Computed values

crystal, space group, method, enthalpy of formation [eV atom⁻¹]
rhombohedral NaMgP, R-3m, PET-MAD-S 1.6 (machine-learned potential), -0.76
cubic NbNiGe, F-43m, MACE-MPA-0 (machine-learned potential), -0.32